DFT results

Task: estimate the r²SCAN result for a neutral O vacancy in hexagonal YAlCO (P6_3mc) (periodic cell with 32 atoms).
Answer: maximum change in position of a host atom 0.132 angstrom

Q: What does GGA-PBEsol give for orthorhombic MnFe2Co3 (Cmmm)?
A: The density of states N(E) averaged over approximately EF ± 0.2 eV is 1.230 states/eV per atom, the spin polarization near the Fermi level is -13.43 % and the maximum local spin moment is 2.567 μB.

Q: What does BEEF-vdW give for the (010) surface of Zn3STe2 (Imm2) (12.4 Å film)?
A: The VBM depth below vacuum is 5.41 eV.

Q: What does MVS give for an isolated sheet of rhombohedral ZnS2C2O6F6 (R-3) (2-layer slab)?
A: The VBM depth below vacuum is 8.32 eV.